We ran WC on rhombohedral ZrNbCN [No. 160] and found that its computed band gap is 0.0 eV. When rhombohedral InAlO3 [No. 167] is calculated with HSE06@PBE, the computed band gap is 3.5 eV. When cubic K3Bi is calculated with PBE+D3(BJ), the computed band gap is 0.4 eV. When Ti2N2O [Cmc21] is calculated with LDA, the computed band gap is 2.0 eV. We ran r2SCAN+rVV10 on wurtzite ZnSe and found that its computed band gap is 1.9 eV. In the lab, it shows a band gap of 2.83 eV (wurtzite, 300 K, direct). We ran AM05 on monoclinic Al2GaP3 [No. 9] ((001) plane strained biaxially by +1.5%) and found that its computed band gap is 1.4 eV. When InAlAsSb [R3m] (at 2 GPa) is calculated with PBE (remark: doubtful: the gap is so narrow that the bands may be crossed or inverted), the computed band gap is 0.1 eV. When rutile SnO2 (ε = +3% along [001], all other strain components zero) is calculated with LDA, the computed band gap is 0.5 eV. When unstrained SnO2 (tetragonal, P42/mnm) is measured, the band gap is 3.6 eV.